DFT results

- trigonal Hf₃SnS₈ [No. 164], +3% biaxial strain in (0001), no Poisson relaxation: PBE+D3(BJ) me* 0.62 mₑ